Simulation summary

Task: estimate the PET-OMAD-S (machine-learned potential) result for rhombohedral Sn2AsI [R-3m, no. 166].
Answer: shear modulus (Hill average) 13.19 GPa, Young's modulus (Hill average) 35.24 GPa, elastic constant C11 52.99 GPa, elastic constant C12 21.87 GPa, elastic constant C13 30.17 GPa and elastic constant C33 51.99 GPa

Task: estimate the SevenNet-0 (machine-learned potential) result for tetragonal CsCd2GaSe4 [I-42m, no. 121].
Answer: shear modulus (Hill average) 9.26 GPa, Young's modulus (Hill average) 25.31 GPa, highest zone-centre vibration of the computed cell 230.0 cm⁻¹, Poisson's ratio (Hill average) 0.366, longitudinal speed of sound in a polycrystal 2.982 km/s and transverse speed of sound in a polycrystal 1.369 km/s

Q: What does PBEsol give for monoclinic Rb3At2IBr3Cl3 [Cm, no. 8]?
A: The shear modulus (Hill average) is 3.65 GPa, the Young's modulus (Hill average) is 9.80 GPa, the Poisson's ratio (Hill average) is 0.342, the longitudinal speed of sound in a polycrystal is 1.844 km/s and the transverse speed of sound in a polycrystal is 0.904 km/s.

Q: What does PET-MAD-S 1.6 (machine-learned potential) give for tetragonal Pd2Ag2Al [I4/mmm, no. 139]?
A: The shear modulus (Hill average) is 44.01 GPa, the Young's modulus (Hill average) is 116.9 GPa, the elastic constant C11 is 168.2 GPa, the elastic constant C12 is 72.57 GPa, the elastic constant C13 is 98.45 GPa and the elastic constant C33 is 143.3 GPa.

Q: What does PET-OMat-S (machine-learned potential) give for Cu3In2ScO6 [C2/m]?
A: The shear modulus (Hill average) is 44.50 GPa, the Young's modulus (Hill average) is 119.1 GPa, the Poisson's ratio (Hill average) is 0.339, the longitudinal speed of sound in a polycrystal is 5.707 km/s, the transverse speed of sound in a polycrystal is 2.820 km/s and the elastic Debye temperature is 392.2 K.

Q: What does PBEsol give for tetragonal BaS2 [I4/mcm, no. 140]?
A: The shear modulus (Hill average) is 20.14 GPa, the Young's modulus (Hill average) is 53.04 GPa, the elastic constant C11 is 65.75 GPa, the elastic constant C12 is 48.52 GPa and the elastic constant C13 is 30.77 GPa.

Task: estimate the PET-OMat-S (machine-learned potential) result for HfPbSi2O8 [I-4m2].
Answer: shear modulus (Hill average) 78.74 GPa, Young's modulus (Hill average) 204.7 GPa, elastic constant C11 306.2 GPa, elastic constant C12 37.08 GPa, elastic constant C13 125.1 GPa and elastic constant C33 393.1 GPa

Task: estimate the vdW-DF2 result for trigonal Cd3ZnSe2Te2 [P3m1, no. 156].
Answer: shear modulus (Hill average) 12.69 GPa, Young's modulus (Hill average) 33.86 GPa, elastic constant C11 51.31 GPa, elastic constant C12 27.90 GPa, elastic constant C13 21.37 GPa and elastic constant C33 63.54 GPa

Q: What does PET-OMat-S (machine-learned potential) give for tetragonal Rh2NiGe [P4/mmm, no. 123]?
A: The shear modulus (Hill average) is 74.63 GPa, the Young's modulus (Hill average) is 199.9 GPa, the elastic constant C11 is 294.8 GPa, the elastic constant C12 is 138.4 GPa, the elastic constant C13 is 186.8 GPa and the elastic constant C33 is 249.1 GPa.

Q: What does MACE-MPA-0 (machine-learned potential) give for orthorhombic Mg2Cd2HgSe5 [Imm2, no. 44]?
A: The shear modulus (Hill average) is 14.53 GPa, the Young's modulus (Hill average) is 38.90 GPa, the Poisson's ratio (Hill average) is 0.339, the longitudinal speed of sound in a polycrystal is 3.467 km/s, the transverse speed of sound in a polycrystal is 1.712 km/s and the elastic Debye temperature is 186.0 K.

Task: estimate the HSE06 result for monoclinic Mg2Cd2TeS3 [Cm, no. 8].
Answer: shear modulus (Hill average) 18.07 GPa, Young's modulus (Hill average) 48.58 GPa, highest zone-centre vibration of the computed cell 340.7 cm⁻¹, energy of mixing from MgCdS2 and MgCdTe2 in the Cm structure 34.30 meV/atom, Poisson's ratio (Hill average) 0.344 and longitudinal speed of sound in a polycrystal 4.403 km/s

Task: estimate the Stillinger-Weber (force field) result for tetragonal Cd4ZnSe5 [I-4m2, no. 119].
Answer: shear modulus (Hill average) 30.35 GPa, Young's modulus (Hill average) 77.08 GPa, elastic constant C11 102.8 GPa, elastic constant C12 28.25 GPa, elastic constant C13 38.24 GPa and elastic constant C33 87.35 GPa

Q: What does PBEsol give for rhombohedral Zr2GaAl3 [R-3m, no. 166]?
A: The shear modulus (Hill average) is 96.01 GPa, the Young's modulus (Hill average) is 227.8 GPa, the elastic constant C11 is 249.3 GPa, the elastic constant C12 is 57.30 GPa, the elastic constant C13 is 57.44 GPa and the elastic constant C33 is 246.5 GPa.

Q: What does rigid-ion Morse (force field) give for orthorhombic TiSiO4 [Cmmm, no. 65]?
A: The shear modulus (Hill average) is 128.7 GPa, the Young's modulus (Hill average) is 332.7 GPa, the Poisson's ratio (Hill average) is 0.293, the longitudinal speed of sound in a polycrystal is 10.31 km/s, the transverse speed of sound in a polycrystal is 5.579 km/s and the elastic Debye temperature is 879.3 K.

Q: What does PET-OMat-S (machine-learned potential) give for trigonal SrPbCu2Sb2 [P-3m1, no. 164]?
A: The shear modulus (Hill average) is 26.91 GPa, the Young's modulus (Hill average) is 68.31 GPa, the elastic constant C11 is 102.2 GPa, the elastic constant C12 is 42.05 GPa, the elastic constant C13 is 29.75 GPa and the elastic constant C33 is 58.68 GPa.

Q: What does PET-MAD-S 1.6 (machine-learned potential) give for hexagonal CaRh3GaGe [P-6m2, no. 187]?
A: The shear modulus (Hill average) is 74.64 GPa, the Young's modulus (Hill average) is 189.9 GPa, the elastic constant C11 is 214.1 GPa, the elastic constant C12 is 62.71 GPa, the elastic constant C13 is 112.0 GPa and the elastic constant C33 is 288.3 GPa.

Q: What does AM05 give for Hf3ZrIr4As4 [P-43m]?
A: The shear modulus (Hill average) is 65.29 GPa, the Young's modulus (Hill average) is 174.4 GPa, the highest zone-centre vibration of the computed cell is 243.7 cm⁻¹, the energy of mixing from ZrIrAs and HfIrAs in the F-43m structure is -0.223 meV/atom, the Poisson's ratio (Hill average) is 0.336 and the longitudinal speed of sound in a polycrystal is 4.568 km/s.

Q: What does MACE-MPA-0 (machine-learned potential) give for Ta2VCo2Ru [C2/m]?
A: The shear modulus (Hill average) is 90.72 GPa, the Young's modulus (Hill average) is 241.8 GPa, the Poisson's ratio (Hill average) is 0.333, the longitudinal speed of sound in a polycrystal is 5.385 km/s, the transverse speed of sound in a polycrystal is 2.697 km/s and the elastic Debye temperature is 373.5 K.

Task: estimate the r2SCAN result for rhombohedral AgNa2YCl6 [R3, no. 146].
Answer: shear modulus (Hill average) 8.32 GPa, Young's modulus (Hill average) 22.75 GPa, elastic constant C11 39.92 GPa, elastic constant C12 23.99 GPa and elastic constant C13 22.15 GPa

Task: estimate the HSE12s result for cubic CdLa3O [Pm-3m, no. 221].
Answer: shear modulus (Hill average) 36.97 GPa, Young's modulus (Hill average) 92.92 GPa, elastic constant C11 114.5 GPa, elastic constant C12 38.22 GPa, elastic constant C44 36.23 GPa and Poisson's ratio (Hill average) 0.257

Q: What does PBEsol give for orthorhombic AlNbO4 [Pnc2, no. 30]?
A: The shear modulus (Hill average) is 80.32 GPa, the Young's modulus (Hill average) is 212.5 GPa, the Poisson's ratio (Hill average) is 0.323, the longitudinal speed of sound in a polycrystal is 7.792 km/s and the transverse speed of sound in a polycrystal is 3.986 km/s.

Q: What does PET-OMat-S (machine-learned potential) give for tetragonal Mg2La3Ag [P4/mmm, no. 123]?
A: The shear modulus (Hill average) is 16.04 GPa, the Young's modulus (Hill average) is 42.02 GPa, the elastic constant C11 is 49.08 GPa, the elastic constant C12 is 33.35 GPa, the elastic constant C13 is 31.67 GPa and the elastic constant C33 is 41.91 GPa.

Task: estimate the MACE-MPA-0 (machine-learned potential) result for hexagonal PtZn3 [P-6m2, no. 187].
Answer: shear modulus (Hill average) 35.11 GPa, Young's modulus (Hill average) 93.46 GPa, elastic constant C11 129.1 GPa, elastic constant C12 61.63 GPa, elastic constant C13 73.22 GPa and elastic constant C33 164.2 GPa

Q: What does SevenNet-l3i5 (machine-learned potential) give for hexagonal Sc4InSnC2 [P-6m2, no. 187]?
A: The shear modulus (Hill average) is 48.05 GPa, the Young's modulus (Hill average) is 121.8 GPa, the elastic constant C11 is 158.4 GPa, the elastic constant C12 is 61.88 GPa, the elastic constant C13 is 55.30 GPa and the elastic constant C33 is 130.6 GPa.